Relaxed structures from a DFT study of the reaction O-H* + O-Sn(tBu)(NMe2)2* → (O)2Sn(tBu)(NMe2)* + HNMe2 (later ligand exchange; following O-H* + Sn(tBu)(NMe2)3 → O-Sn(tBu)(NMe2)2* + HNMe2; the grafted Sn is bonded to one O of the surface) on hydroxylated rutile SnO2(110), with 4.7 terminal OH and 4.7 bridging OH per nm²

They can include metastable forms and reference structures, such as a clean host or a free molecule. Learned potentials proposed many of the starting structures, and made any amorphous part.

A slab (C6H37NO108Sn49), relaxed in r2SCAN+rVV10 with the first 90 atoms held:
201
Lattice="11.7086 0 0 4.0184 10.9974 0 0 0 32.5" pbc="T T F"
H 0.828 0.143 6.003
H 3.453 1.976 6.006
H 6.062 3.806 6
H 8.692 5.643 6.003
H 11.317 7.475 6.007
H 13.927 9.304 6.001
O 2.922 1.295 6.444
O 5.537 3.125 6.444
O 8.164 4.962 6.444
O 10.786 6.794 6.445
O 13.402 8.622 6.445
O 4.319 10.459 6.444
H 6.565 1.755 6.693
H 9.187 3.588 6.692
H 11.807 5.422 6.694
H 2.718 7.256 6.695
H 5.341 9.089 6.694
H 7.963 10.921 6.693
O 7.095 1.01 7.107
O 9.716 2.843 7.107
O 12.337 4.676 7.109
O 3.249 6.51 7.108
O 5.871 8.343 7.108
O 8.492 10.176 7.108
O 9.669 0.12 8.24
O 12.29 1.953 8.241
O 3.202 3.786 8.242
O 5.824 5.618 8.24
O 8.445 7.452 8.241
O 11.066 9.284 8.242
Sn 2.659 1.777 8.392
Sn 5.279 3.61 8.392
Sn 7.901 5.443 8.391
Sn 10.522 7.275 8.392
Sn 13.143 9.109 8.392
Sn 4.056 10.942 8.392
Sn 8.5 1.793 8.464
Sn 11.122 3.626 8.466
Sn 2.034 5.459 8.466
Sn 4.655 7.292 8.465
Sn 7.277 9.125 8.466
Sn 9.898 10.958 8.466
O 4.719 1.633 8.638
O 7.339 3.466 8.635
O 9.961 5.299 8.638
O 12.582 7.132 8.638
O 3.494 8.965 8.635
O 6.116 10.798 8.637
O 7.262 0.776 9.745
O 9.883 2.609 9.745
O 12.504 4.442 9.746
O 3.417 6.274 9.746
O 6.038 8.107 9.745
O 8.659 9.94 9.746
O 11.658 0.071 10.449
O 5.192 3.738 10.449
O 7.813 5.57 10.449
O 2.571 1.904 10.45
O 10.434 7.403 10.45
O 13.056 9.236 10.45
Sn 1.314 0.911 11.747
O 5.114 1.058 11.712
Sn 3.936 2.744 11.747
O 7.735 2.891 11.712
Sn 6.556 4.577 11.747
O 10.356 4.724 11.713
Sn 9.178 6.41 11.747
O 12.977 6.557 11.713
Sn 11.799 8.243 11.747
O 3.89 8.39 11.713
Sn 14.42 10.076 11.748
O 6.511 10.223 11.714
Sn 7.173 0.904 11.802
Sn 9.794 2.737 11.802
Sn 12.415 4.57 11.802
Sn 3.328 6.403 11.802
Sn 5.949 8.236 11.802
Sn 8.57 10.069 11.802
O 9.226 0.759 11.857
O 11.847 2.592 11.857
O 2.76 4.425 11.858
O 5.381 6.258 11.858
O 8.002 8.091 11.858
O 10.623 9.924 11.857
O 2.657 1.782 13.054
O 5.278 3.615 13.054
O 7.899 5.448 13.054
O 10.52 7.28 13.054
O 13.141 9.114 13.054
O 4.054 10.947 13.054
O 7.13 0.968 13.844
O 9.742 2.812 13.844
O 12.366 4.646 13.848
O 5.902 8.297 13.849
O 8.526 10.132 13.847
O 3.277 6.479 13.851
O 12.26 1.997 15.038
O 3.177 3.837 15.034
Sn 11.702 0.02 15.104
O 9.648 0.166 15.055
Sn 8.467 1.846 15.144
Sn 2.61 1.854 15.096
Sn 5.223 3.679 15.117
Sn 11.089 3.678 15.148
Sn 7.846 5.512 15.099
O 5.792 5.658 15.064
Sn 10.47 7.35 15.096
O 8.413 7.491 15.052
Sn 13.099 9.182 15.095
O 11.045 9.328 15.051
Sn 5.848 0.011 15.15
O 4.672 1.693 15.173
O 7.282 3.529 15.192
O 9.906 5.363 15.192
Sn 13.711 5.514 15.161
O 12.529 7.197 15.19
Sn 4.621 7.343 15.157
O 3.45 9.032 15.189
Sn 7.241 9.176 15.151
O 6.068 10.859 15.178
O 7.209 0.865 16.443
O 9.819 2.694 16.444
O 12.449 4.516 16.448
O 8.612 10.006 16.447
O 3.361 6.369 16.466
O 5.98 8.192 16.46
O 2.533 1.975 17.125
O 13.04 9.291 17.148
O 11.645 0.131 17.169
O 5.115 3.779 17.189
O 7.749 5.626 17.161
O 10.375 7.473 17.151
O 5.072 1.107 18.297
O 7.678 2.956 18.293
O 10.302 4.79 18.28
O 12.913 6.609 18.255
O 3.855 8.457 18.332
O 6.508 10.286 18.308
Sn 1.314 0.986 18.448
Sn 6.495 4.618 18.438
Sn 9.14 6.446 18.418
Sn 11.777 8.284 18.417
Sn 14.392 10.135 18.431
Sn 7.131 0.975 18.496
Sn 3.859 2.755 18.509
Sn 9.738 2.815 18.497
Sn 12.374 4.626 18.503
Sn 3.273 6.478 18.532
Sn 5.9 8.312 18.513
Sn 8.559 10.132 18.499
O 11.787 2.638 18.633
O 10.641 9.963 18.574
O 9.206 0.806 18.651
O 2.733 4.485 18.655
O 5.352 6.307 18.689
O 7.967 8.103 18.683
O 2.604 1.79 19.769
O 5.311 3.566 19.834
O 7.921 5.404 19.809
O 10.547 7.24 19.789
O 13.173 9.074 19.789
O 4.08 10.901 19.806
H 5.842 2.815 20.22
H 8.45 4.647 20.197
H 11.081 6.489 20.182
H 13.698 8.312 20.194
H 4.603 10.123 20.158
O 6.877 1.373 20.473
O 9.478 3.265 20.47
O 12.086 5.093 20.465
O 2.897 6.907 20.475
O 5.67 8.822 20.481
O 8.64 10.235 20.507
H 6.329 0.649 20.816
H 13.982 6.242 20.805
H 8.918 2.583 20.867
H 11.503 4.423 20.851
H 2.504 0.967 21.161
Sn 7.196 9.45 21.529
H 8.911 6.861 21.876
N 2.517 0.486 22.113
H 0.439 0.128 22.179
H 6.418 6.536 22.208
H 4.522 1.078 22.328
H 9.785 8.135 22.725
C 1.201 0.645 22.758
H 0.94 1.705 22.805
C 8.969 7.416 22.814
C 3.576 1.206 22.852
H 3.335 2.271 22.887
C 6.508 7.048 23.168
C 7.637 8.074 23.164
H 5.538 7.494 23.396
H 9.226 6.702 23.607
H 1.235 0.242 23.771
H 3.654 0.82 23.869
H 6.726 6.294 23.935
C 7.726 8.814 24.493
H 8.534 9.548 24.503
H 6.792 9.317 24.754
H 7.937 8.087 25.287

A slab (C6H37NO108Sn49), relaxed in r2SCAN+rVV10 with the first 90 atoms held:
201
Lattice="11.7086 0 0 4.0184 10.9974 0 0 0 32.5" pbc="T T F"
H 0.828 0.143 6.003
H 3.453 1.976 6.006
H 6.062 3.806 6
H 8.692 5.643 6.003
H 11.317 7.475 6.007
H 13.927 9.304 6.001
O 2.922 1.295 6.444
O 5.537 3.125 6.444
O 8.164 4.962 6.444
O 10.786 6.794 6.445
O 13.402 8.622 6.445
O 4.319 10.459 6.444
H 6.565 1.755 6.693
H 9.187 3.588 6.692
H 11.807 5.422 6.694
H 2.718 7.256 6.695
H 5.341 9.089 6.694
H 7.963 10.921 6.693
O 7.095 1.01 7.107
O 9.716 2.843 7.107
O 12.337 4.676 7.109
O 3.249 6.51 7.108
O 5.871 8.343 7.108
O 8.492 10.176 7.108
O 9.669 0.12 8.24
O 12.29 1.953 8.241
O 3.202 3.786 8.242
O 5.824 5.618 8.24
O 8.445 7.452 8.241
O 11.066 9.284 8.242
Sn 2.659 1.777 8.392
Sn 5.279 3.61 8.392
Sn 7.901 5.443 8.391
Sn 10.522 7.275 8.392
Sn 13.143 9.109 8.392
Sn 4.056 10.942 8.392
Sn 8.5 1.793 8.464
Sn 11.122 3.626 8.466
Sn 2.034 5.459 8.466
Sn 4.655 7.292 8.465
Sn 7.277 9.125 8.466
Sn 9.898 10.958 8.466
O 4.719 1.633 8.638
O 7.339 3.466 8.635
O 9.961 5.299 8.638
O 12.582 7.132 8.638
O 3.494 8.965 8.635
O 6.116 10.798 8.637
O 7.262 0.776 9.745
O 9.883 2.609 9.745
O 12.504 4.442 9.746
O 3.417 6.274 9.746
O 6.038 8.107 9.745
O 8.659 9.94 9.746
O 11.658 0.071 10.449
O 5.192 3.738 10.449
O 7.813 5.57 10.449
O 2.571 1.904 10.45
O 10.434 7.403 10.45
O 13.056 9.236 10.45
Sn 1.314 0.911 11.747
O 5.114 1.058 11.712
Sn 3.936 2.744 11.747
O 7.735 2.891 11.712
Sn 6.556 4.577 11.747
O 10.356 4.724 11.713
Sn 9.178 6.41 11.747
O 12.977 6.557 11.713
Sn 11.799 8.243 11.747
O 3.89 8.39 11.713
Sn 14.42 10.076 11.748
O 6.511 10.223 11.714
Sn 7.173 0.904 11.802
Sn 9.794 2.737 11.802
Sn 12.415 4.57 11.802
Sn 3.328 6.403 11.802
Sn 5.949 8.236 11.802
Sn 8.57 10.069 11.802
O 9.226 0.759 11.857
O 11.847 2.592 11.857
O 2.76 4.425 11.858
O 5.381 6.258 11.858
O 8.002 8.091 11.858
O 10.623 9.924 11.857
O 2.657 1.782 13.054
O 5.278 3.615 13.054
O 7.899 5.448 13.054
O 10.52 7.28 13.054
O 13.141 9.114 13.054
O 4.054 10.947 13.054
O 7.121 0.976 13.847
O 9.742 2.81 13.846
O 12.367 4.644 13.847
O 8.518 10.138 13.85
O 3.281 6.477 13.852
O 5.898 8.306 13.853
O 9.642 0.165 15.042
O 12.26 1.996 15.042
O 3.176 3.833 15.046
O 5.797 5.663 15.044
O 8.417 7.496 15.046
O 11.041 9.33 15.045
Sn 11.694 0.019 15.102
Sn 2.605 1.854 15.098
Sn 5.229 3.685 15.096
Sn 11.087 3.679 15.149
Sn 7.849 5.518 15.097
Sn 10.47 7.353 15.096
Sn 13.094 9.184 15.099
Sn 5.843 0.012 15.153
O 4.665 1.699 15.189
Sn 8.466 1.845 15.151
O 7.288 3.531 15.189
O 9.908 5.365 15.192
Sn 13.711 5.516 15.158
O 12.528 7.199 15.188
Sn 4.623 7.345 15.167
O 3.444 9.031 15.196
Sn 7.238 9.176 15.162
O 6.063 10.864 15.192
O 7.214 0.85 16.449
O 12.452 4.511 16.446
O 9.831 2.684 16.451
O 3.361 6.36 16.465
O 5.985 8.185 16.472
O 8.612 10.008 16.453
O 5.142 3.816 17.15
O 11.602 0.142 17.163
O 2.512 1.983 17.151
O 7.757 5.645 17.152
O 10.38 7.481 17.152
O 13.013 9.308 17.156
O 5.066 1.13 18.238
O 12.913 6.615 18.241
O 7.684 2.956 18.274
O 10.305 4.784 18.265
O 3.848 8.455 18.32
O 6.468 10.295 18.259
Sn 1.28 0.96 18.434
Sn 3.902 2.799 18.42
Sn 6.517 4.629 18.433
Sn 9.146 6.457 18.419
Sn 11.767 8.292 18.429
Sn 14.382 10.122 18.448
Sn 7.122 0.978 18.504
Sn 9.745 2.807 18.506
Sn 12.366 4.64 18.497
Sn 3.273 6.479 18.533
Sn 5.9 8.304 18.544
Sn 8.526 10.153 18.506
O 9.197 0.803 18.672
O 11.819 2.634 18.663
O 2.729 4.466 18.653
O 5.347 6.295 18.662
O 7.989 8.131 18.693
O 10.604 9.966 18.652
O 2.685 1.767 19.784
O 5.306 3.572 19.79
O 7.931 5.403 19.783
O 10.547 7.238 19.796
O 13.165 9.062 19.798
O 4.072 10.92 19.8
H 3.203 1.032 20.212
H 5.834 2.819 20.193
H 8.459 4.653 20.193
H 11.083 6.487 20.194
H 13.691 8.294 20.201
H 4.594 10.194 20.237
O 6.823 1.427 20.459
O 9.488 3.293 20.461
O 12.094 5.121 20.454
O 2.884 6.91 20.465
O 5.693 8.73 20.486
O 8.301 10.582 20.455
H 6.23 0.753 20.827
H 2.279 6.238 20.815
H 8.965 2.608 20.901
H 11.554 4.438 20.88
Sn 7.13 9.467 21.621
H 8.908 6.674 21.734
H 10.195 8.805 22.068
N 6.048 10.991 22.426
H 3.686 1.278 22.561
H 7.386 6.368 22.57
H 4.307 9.829 22.601
C 8.374 6.821 22.671
H 2.127 2.051 22.838
H 11.761 0.562 22.853
C 2.702 1.132 23.014
C 8.314 8.293 23.046
C 9.71 8.908 23.041
C 4.76 10.724 23.033
H 9.699 9.968 23.308
H 8.919 6.278 23.454
H 10.329 8.388 23.783
H 2.838 1.032 24.104
H 4.829 10.582 24.124
H 6.627 8.056 24.414
C 7.63 8.488 24.396
H 7.551 9.541 24.673
H 8.221 7.983 25.171

A slab (C6H37NO108Sn49), relaxed in r2SCAN+rVV10 with the first 90 atoms held:
201
Lattice="11.7086 0 0 4.0184 10.9974 0 0 0 32.5" pbc="T T F"
H 0.828 0.143 6.003
H 3.453 1.976 6.006
H 6.062 3.806 6
H 8.692 5.643 6.003
H 11.317 7.475 6.007
H 13.927 9.304 6.001
O 2.922 1.295 6.444
O 5.537 3.125 6.444
O 8.164 4.962 6.444
O 10.786 6.794 6.445
O 13.402 8.622 6.445
O 4.319 10.459 6.444
H 6.565 1.755 6.693
H 9.187 3.588 6.692
H 11.807 5.422 6.694
H 2.718 7.256 6.695
H 5.341 9.089 6.694
H 7.963 10.921 6.693
O 7.095 1.01 7.107
O 9.716 2.843 7.107
O 12.337 4.676 7.109
O 3.249 6.51 7.108
O 5.871 8.343 7.108
O 8.492 10.176 7.108
O 9.669 0.12 8.24
O 12.29 1.953 8.241
O 3.202 3.786 8.242
O 5.824 5.618 8.24
O 8.445 7.452 8.241
O 11.066 9.284 8.242
Sn 2.659 1.777 8.392
Sn 5.279 3.61 8.392
Sn 7.901 5.443 8.391
Sn 10.522 7.275 8.392
Sn 13.143 9.109 8.392
Sn 4.056 10.942 8.392
Sn 8.5 1.793 8.464
Sn 11.122 3.626 8.466
Sn 2.034 5.459 8.466
Sn 4.655 7.292 8.465
Sn 7.277 9.125 8.466
Sn 9.898 10.958 8.466
O 4.719 1.633 8.638
O 7.339 3.466 8.635
O 9.961 5.299 8.638
O 12.582 7.132 8.638
O 3.494 8.965 8.635
O 6.116 10.798 8.637
O 7.262 0.776 9.745
O 9.883 2.609 9.745
O 12.504 4.442 9.746
O 3.417 6.274 9.746
O 6.038 8.107 9.745
O 8.659 9.94 9.746
O 11.658 0.071 10.449
O 5.192 3.738 10.449
O 7.813 5.57 10.449
O 2.571 1.904 10.45
O 10.434 7.403 10.45
O 13.056 9.236 10.45
Sn 1.314 0.911 11.747
O 5.114 1.058 11.712
Sn 3.936 2.744 11.747
O 7.735 2.891 11.712
Sn 6.556 4.577 11.747
O 10.356 4.724 11.713
Sn 9.178 6.41 11.747
O 12.977 6.557 11.713
Sn 11.799 8.243 11.747
O 3.89 8.39 11.713
Sn 14.42 10.076 11.748
O 6.511 10.223 11.714
Sn 7.173 0.904 11.802
Sn 9.794 2.737 11.802
Sn 12.415 4.57 11.802
Sn 3.328 6.403 11.802
Sn 5.949 8.236 11.802
Sn 8.57 10.069 11.802
O 9.226 0.759 11.857
O 11.847 2.592 11.857
O 2.76 4.425 11.858
O 5.381 6.258 11.858
O 8.002 8.091 11.858
O 10.623 9.924 11.857
O 2.657 1.782 13.054
O 5.278 3.615 13.054
O 7.899 5.448 13.054
O 10.52 7.28 13.054
O 13.141 9.114 13.054
O 4.054 10.947 13.054
O 7.121 0.976 13.847
O 9.742 2.811 13.846
O 12.367 4.644 13.847
O 8.518 10.138 13.85
O 3.281 6.477 13.852
O 5.899 8.306 13.854
O 9.642 0.165 15.042
O 12.26 1.996 15.043
O 3.176 3.833 15.047
O 5.797 5.664 15.045
O 8.416 7.496 15.047
O 11.04 9.33 15.046
Sn 11.695 0.019 15.102
Sn 2.605 1.854 15.098
Sn 5.229 3.685 15.096
Sn 11.087 3.679 15.148
Sn 7.849 5.518 15.097
Sn 10.47 7.353 15.097
Sn 13.094 9.184 15.099
Sn 5.843 0.012 15.154
O 4.665 1.699 15.189
Sn 8.466 1.845 15.151
O 7.288 3.531 15.189
O 9.908 5.365 15.192
Sn 13.711 5.516 15.158
O 12.528 7.199 15.188
Sn 4.623 7.345 15.167
O 3.443 9.031 15.196
Sn 7.238 9.176 15.163
O 6.063 10.864 15.193
O 7.213 0.851 16.45
O 12.452 4.511 16.445
O 9.831 2.684 16.45
O 3.361 6.36 16.465
O 5.986 8.184 16.472
O 8.611 10.009 16.454
O 5.143 3.816 17.15
O 11.602 0.142 17.162
O 2.513 1.983 17.151
O 7.757 5.646 17.153
O 10.38 7.481 17.153
O 13.012 9.309 17.156
O 5.066 1.13 18.241
O 12.913 6.614 18.239
O 7.685 2.956 18.275
O 10.305 4.785 18.265
O 3.848 8.455 18.32
O 6.468 10.295 18.26
Sn 1.28 0.96 18.434
Sn 3.902 2.799 18.42
Sn 6.517 4.629 18.433
Sn 9.146 6.457 18.42
Sn 11.767 8.292 18.43
Sn 14.382 10.121 18.447
Sn 7.122 0.979 18.505
Sn 9.745 2.808 18.505
Sn 12.367 4.64 18.496
Sn 3.273 6.478 18.533
Sn 5.9 8.305 18.544
Sn 8.526 10.153 18.509
O 9.197 0.802 18.672
O 11.819 2.634 18.662
O 2.73 4.466 18.651
O 5.348 6.295 18.662
O 7.989 8.131 18.692
O 10.603 9.966 18.654
O 2.684 1.769 19.784
O 5.306 3.572 19.791
O 7.932 5.402 19.784
O 10.549 7.237 19.797
O 13.165 9.061 19.798
O 4.07 10.922 19.799
H 3.201 1.035 20.214
H 5.834 2.819 20.194
H 8.461 4.653 20.193
H 11.087 6.486 20.193
H 13.69 8.292 20.2
H 4.591 10.196 20.236
O 6.826 1.428 20.46
O 9.49 3.292 20.462
O 12.099 5.12 20.452
O 2.883 6.907 20.464
O 5.689 8.731 20.486
O 8.299 10.58 20.458
H 6.237 0.754 20.832
H 13.984 6.235 20.811
H 8.966 2.607 20.901
H 11.561 4.438 20.879
Sn 7.12 9.475 21.623
H 8.928 6.704 21.737
H 10.176 8.856 22.146
N 2.017 0.005 22.421
H 7.387 6.368 22.527
H 3.676 1.285 22.584
H 4.283 9.852 22.568
C 8.366 6.829 22.661
H 11.757 0.582 22.868
H 2.115 2.051 22.882
C 2.692 1.129 23.034
C 4.746 10.731 23.024
C 8.277 8.292 23.061
C 9.663 8.93 23.106
H 9.625 9.984 23.395
H 8.894 6.278 23.45
H 10.27 8.406 23.855
H 2.829 1.004 24.122
H 4.814 10.558 24.111
H 6.562 7.999 24.382
C 7.555 8.453 24.396
H 7.448 9.5 24.687
H 8.137 7.949 25.178

A slab (C6H37NO108Sn49), relaxed in r2SCAN+rVV10 with the first 90 atoms held:
201
Lattice="11.7086 0 0 4.0184 10.9974 0 0 0 32.5" pbc="T T F"
H 0.828 0.143 6.003
H 3.453 1.976 6.006
H 6.062 3.806 6
H 8.692 5.643 6.003
H 11.317 7.475 6.007
H 13.927 9.304 6.001
O 2.922 1.295 6.444
O 5.537 3.125 6.444
O 8.164 4.962 6.444
O 10.786 6.794 6.445
O 13.402 8.622 6.445
O 4.319 10.459 6.444
H 6.565 1.755 6.693
H 9.187 3.588 6.692
H 11.807 5.422 6.694
H 2.718 7.256 6.695
H 5.341 9.089 6.694
H 7.963 10.921 6.693
O 7.095 1.01 7.107
O 9.716 2.843 7.107
O 12.337 4.676 7.109
O 3.249 6.51 7.108
O 5.871 8.343 7.108
O 8.492 10.176 7.108
O 9.669 0.12 8.24
O 12.29 1.953 8.241
O 3.202 3.786 8.242
O 5.824 5.618 8.24
O 8.445 7.452 8.241
O 11.066 9.284 8.242
Sn 2.659 1.777 8.392
Sn 5.279 3.61 8.392
Sn 7.901 5.443 8.391
Sn 10.522 7.275 8.392
Sn 13.143 9.109 8.392
Sn 4.056 10.942 8.392
Sn 8.5 1.793 8.464
Sn 11.122 3.626 8.466
Sn 2.034 5.459 8.466
Sn 4.655 7.292 8.465
Sn 7.277 9.125 8.466
Sn 9.898 10.958 8.466
O 4.719 1.633 8.638
O 7.339 3.466 8.635
O 9.961 5.299 8.638
O 12.582 7.132 8.638
O 3.494 8.965 8.635
O 6.116 10.798 8.637
O 7.262 0.776 9.745
O 9.883 2.609 9.745
O 12.504 4.442 9.746
O 3.417 6.274 9.746
O 6.038 8.107 9.745
O 8.659 9.94 9.746
O 11.658 0.071 10.449
O 5.192 3.738 10.449
O 7.813 5.57 10.449
O 2.571 1.904 10.45
O 10.434 7.403 10.45
O 13.056 9.236 10.45
Sn 1.314 0.911 11.747
O 5.114 1.058 11.712
Sn 3.936 2.744 11.747
O 7.735 2.891 11.712
Sn 6.556 4.577 11.747
O 10.356 4.724 11.713
Sn 9.178 6.41 11.747
O 12.977 6.557 11.713
Sn 11.799 8.243 11.747
O 3.89 8.39 11.713
Sn 14.42 10.076 11.748
O 6.511 10.223 11.714
Sn 7.173 0.904 11.802
Sn 9.794 2.737 11.802
Sn 12.415 4.57 11.802
Sn 3.328 6.403 11.802
Sn 5.949 8.236 11.802
Sn 8.57 10.069 11.802
O 9.226 0.759 11.857
O 11.847 2.592 11.857
O 2.76 4.425 11.858
O 5.381 6.258 11.858
O 8.002 8.091 11.858
O 10.623 9.924 11.857
O 2.657 1.782 13.054
O 5.278 3.615 13.054
O 7.899 5.448 13.054
O 10.52 7.28 13.054
O 13.141 9.114 13.054
O 4.054 10.947 13.054
O 7.119 0.982 13.843
O 9.745 2.815 13.848
O 12.364 4.634 13.849
O 3.283 6.466 13.845
O 5.91 8.304 13.847
O 8.517 10.14 13.845
O 9.64 0.166 15.036
O 5.795 5.661 15.048
O 11.037 9.331 15.034
Sn 5.844 0.013 15.145
Sn 11.692 0.017 15.107
Sn 2.604 1.848 15.106
Sn 8.466 1.845 15.147
O 12.262 1.997 15.055
Sn 5.227 3.682 15.099
O 3.173 3.828 15.054
Sn 7.851 5.519 15.099
Sn 13.706 5.509 15.144
Sn 4.625 7.346 15.14
Sn 10.481 7.353 15.109
O 8.426 7.498 15.061
Sn 13.093 9.183 15.096
O 4.662 1.699 15.192
O 7.286 3.533 15.194
Sn 11.089 3.681 15.163
O 9.91 5.366 15.199
O 12.536 7.192 15.169
O 3.448 9.025 15.175
Sn 7.245 9.176 15.157
O 6.063 10.86 15.193
O 7.196 0.862 16.443
O 9.827 2.685 16.445
O 3.363 6.358 16.441
O 8.6 10.033 16.447
O 12.458 4.532 16.464
O 5.989 8.169 16.452
O 13.018 9.281 17.13
O 11.6 0.114 17.16
O 2.507 1.968 17.173
O 5.127 3.809 17.158
O 7.752 5.649 17.158
O 10.445 7.468 17.171
O 5.054 1.126 18.288
O 7.679 2.959 18.275
O 10.299 4.776 18.254
O 12.959 6.607 18.338
O 3.892 8.449 18.318
O 6.454 10.273 18.295
Sn 3.887 2.79 18.44
Sn 6.522 4.616 18.427
Sn 9.168 6.459 18.416
Sn 1.253 0.936 18.456
Sn 7.118 0.977 18.499
Sn 9.748 2.797 18.497
Sn 12.366 4.64 18.53
Sn 3.282 6.482 18.474
Sn 5.939 8.289 18.508
Sn 11.798 8.316 18.494
Sn 8.524 10.143 18.501
Sn 14.352 10.111 18.459
O 9.168 0.816 18.619
O 11.825 2.641 18.637
O 8.013 8.131 18.586
O 2.75 4.486 18.714
O 5.327 6.266 18.703
O 10.585 9.977 18.656
O 11.667 0 19.761
O 2.675 1.73 19.813
O 5.311 3.554 19.797
O 7.929 5.414 19.791
O 10.547 7.227 19.807
O 13.199 9.048 19.765
H 3.206 0.977 20.204
H 5.844 2.8 20.192
H 8.46 4.666 20.189
H 11.069 6.469 20.213
H 14.026 7.886 20.305
O 6.865 1.445 20.467
O 9.482 3.253 20.462
O 12.004 5.049 20.476
O 3.002 7.125 20.52
O 5.99 8.439 20.51
O 8.239 10.557 20.47
H 8.896 2.586 20.85
H 11.383 4.384 20.81
H 7.677 9.843 20.811
H 3.996 10.537 20.751
H 6.327 0.757 20.884
Sn 4.5 7.941 21.636
H 4.567 4.831 21.867
H 6.241 5.386 21.982
H 13.516 9.633 22.002
N 3.895 9.913 22.049
H 5.908 10.449 22.383
H 10.026 0.232 22.535
C 5.318 5.234 22.548
C 14.264 10.157 22.596
H 0.709 0.717 22.742
C 4.921 10.639 22.81
C 4.847 6.51 23.235
H 5.515 4.471 23.312
H 2.747 5.927 23.284
H 6.855 7.263 23.642
H 14.188 9.854 23.647
H 4.929 10.363 23.871
C 3.526 6.286 23.96
C 5.918 7.065 24.167
H 3.166 7.192 24.455
H 3.671 5.524 24.736
H 5.599 7.982 24.667
H 6.129 6.322 24.946
